DFT results

ScPd14Ag (P4/mmm), neutral O interstitial, 32-atom cell, from the pure elements
functional: r²SCAN+D3(BJ)
energy of formation: -0.01 eV

monoclinic Ni$_7$Pd$_3$ (110) (No. 12), t$_{film}$ = 10.4 Å
functional: HSE03
calculated band gap E$_g$: 0.00 eV

Ti3Pd7 (C2/m)
functional: MEAM (force field)
polycrystalline shear modulus in the Voigt-Reuss-Hill approximation: 46.77 GPa
Hill-averaged Young's modulus: 128.9 GPa
isotropic Poisson ratio (VRH): 0.378
aggregate compressional wave velocity V$_P$: 4.928 km s⁻¹
polycrystalline transverse sound velocity: 2.182 km s⁻¹
θ$_D$ from the mean sound velocity: 297.1 K

tetragonal Sn$_4$Cd$_4$Se$_5$STe$_2$ (No. 107)
functional: BEEF-vdW
remark: doubtful: it includes the strain energy of another functional's geometry
ΔE$_{mix}$ vs. P4mm Cd$_2$Sn$_2$Se$_3$Te and P4mm Cd$_2$Sn$_2$S$_3$Te: 2.536 meV per atom

monoclinic Cd$_2$BaCs$_2$Te$_4$ (No. 12)
functional: DFT (r2SCAN)
atomic volume: 42.6 Å^3/atom

tetragonal Fe$_2$BaSe$_4$ (100) (No. 87), t$_{film}$ = 3.8 Å
functional: hybrid DFT (HSE06)
highest spin magnetic moment among all atomic sites: 3.016 Bohr magnetons

monoclinic Sn$_3$GeO$_5$ (No. 4), neutral Sn vacancy defect (v$_{\mathrm{Sn}}$) (site 3 of 3), pure-element reservoirs, 36-atom supercell
functional: optB86b-vdW
remark: doubtful: it includes the strain energy of another functional's geometry
energy of formation: 2.85 eV

tetragonal AuAgCu$_4$Y$_6$ (No. 139)
functional: PET-MAD-S 1.6 (machine-learned potential)
B$_0$: 72 GPa

orthorhombic Ni$_3$Fr$_2$S$_4$ (110) (No. 69), t$_{film}$ = 7.6 Å
functional: hybrid DFT (HSE06)
E$_{vac}$ − E$_{CBM}$: 3.01 eV

cubic RhSbSe (No. 198), Pb substituting for Sb (Pb$_{\mathrm{Sb}}$), 1/16 substitution
functional: TPSS
remark: doubtful: it includes the strain energy of another functional's geometry
substitution energy E$_{sub}$: 1.20 eV

orthorhombic W$_2$TiZrSi$_8$ (No. 21), neutral Ti antisite on the Si site (Ti$_{\mathrm{Si}}$) (next to 5 Si, 1 Ti, 3 W and 1 Zr), 24-atom host supercell
functional: DFT (r2SCAN)
density of states within about 0.4 eV of the Fermi energy: 0.321 states/eV per atom

orthorhombic Li$_3$ClI$_2$ (No. 44)
functional: DFT (r2SCAN)
m$_e$*: 0.41 m_e

trigonal SiC (No. 156), Cu substituting for Si (Cu$_{\mathrm{Si}}$) (site 5 of 5), 1/35 substitution
functional: HISS
calculated HOMO-LUMO gap: 1.648 eV
total spin moment m$_s$ of the cell: 3 Bohr magnetons
highest spin magnetic moment among all atomic sites: 0.524 Bohr magnetons

Mn3N2 (P4/mmm)
functional: DFT (r2SCAN)
lattice constant a: 2.962 Å
cell parameter along the c axis: 12.06 Å

tetragonal Cu$_4$Ni$_4$Rh (No. 139)
functional: WC
remark: doubtful: it includes the strain energy of another functional's geometry
formation enthalpy: 0.07 eV per atom

monoclinic NiMnBi$_2$O$_6$ (No. 14), neutral interstitial F atom (F$_{\mathrm{i}}$), pure-element reservoirs, 40-atom supercell
functional: hybrid DFT (HSE06)
remark: doubtful: it includes the strain energy of another functional's geometry
energy of formation: 1.17 eV

tetragonal Sc$_2$GeO$_2$ (No. 139)
functional: DFT-PBEsol
density of states within about 0.4 eV of the Fermi energy: 0.266 states/eV per atom

monoclinic Ga$_5$InN$_5$As (No. 8), Si substituting for Ga (Si$_{\mathrm{Ga}}$) (site 2 of 5), 1/15 substitution
functional: DFT-PBEsol
density of states within about 0.4 eV of the Fermi energy: 0.087 states/eV per atom

monoclinic AuSb$_2$S$_2$ (No. 11)
functional: r²SCAN+rVV10
atomic volume: 23.7 Å^3/atom

CaSc2Pd2 (P4/mbm), (100) surface, 7.8 Å film
functional: DFT (r2SCAN)
calculated band gap E$_g$: 0.00 eV

β-PbO$_2$ (001) (No. 136), t$_{film}$ = 6.8 Å
functional: hybrid DFT (HSE06)
E$_{vac}$ − E$_{CBM}$: 6.75 eV

TaW2MoSe8 (Cm), neutral W vacancy (site 1 of 2), 24-atom cell, from the pure elements
functional: PET-OMat-S (machine-learned potential)
remark: doubtful: it includes the strain energy of another functional's geometry
energy of formation: 4.49 eV

orthorhombic CdP$_2$, Sn substituting for P (Sn$_{\mathrm{P}}$) (site 2 of 2), 1/16 substitution
functional: r²SCAN+SOC
substitution energy E$_{sub}$: 1.42 eV

monoclinic MnTe$_2$S$_6$ (No. 12), 2D slab, thickness 1 layer
functional: hybrid DFT (HSE06)
VBM depth below vacuum: 5.89 eV

tetragonal Al$_4$FeSc$_2$Ge$_2$ (No. 139)
functional: DFT-PBEsol
elastic constant C$_{33}$: 201.2 GPa
elastic constant C$_{44}$: 49.85 GPa
isotropic Poisson ratio (VRH): 0.258
aggregate compressional wave velocity V$_P$: 6.397 km s⁻¹
polycrystalline transverse sound velocity: 3.656 km s⁻¹
θ$_D$ from the mean sound velocity: 473.1 K

tetragonal InCu$_2$Pd (No. 123), Co substituting for Cu (Co$_{\mathrm{Cu}}$), 1/16 substitution
functional: DFT-PBEsol
density of states within about 0.4 eV of the Fermi energy: 0.396 states/eV per atom
spin polarization near the Fermi level: -7.75 %
total spin moment m$_s$ of the cell: 0.602 Bohr magnetons
highest spin magnetic moment among all atomic sites: 0.706 Bohr magnetons

monoclinic CuLaCaTe$_3$ (001) (No. 11), t$_{film}$ = 9.6 Å
functional: DFT-PBEsol
E$_{vac}$ − E$_{CBM}$: 3.83 eV

BaPtAl2 (Cmcm), (001) surface, 11.0 Å film
functional: PET-OMAD-S (machine-learned potential)
γ$_{surf}$: 0.97 J/m2

Ti3Pt4Si4 (C2/m), As substituting for Si (next to 6 Pt and 3 Ti), 1 in 12
functional: hybrid DFT (HSE06)
density of states within about 0.4 eV of the Fermi energy: 0.278 states/eV per atom

2H-TaS2 (P63/mmc), Sn substituting for Ta, 1 in 8
functional: optB88-vdW
remark: doubtful: it includes the strain energy of another functional's geometry
substitution energy E$_{sub}$: 4.10 eV

rhombohedral GaNiRu$_2$Sc$_4$ (No. 166)
functional: DFT (r2SCAN)
lattice constant a: 4.546 Å
cell parameter along the c axis: 22.33 Å

orthorhombic AlNi$_3$Co$_3$Nb (No. 38)
functional: hybrid DFT (HSE06)
density of states within about 0.4 eV of the Fermi energy: 0.375 states/eV per atom
spin polarization near the Fermi level: -23.38 %
highest spin magnetic moment among all atomic sites: 1.918 Bohr magnetons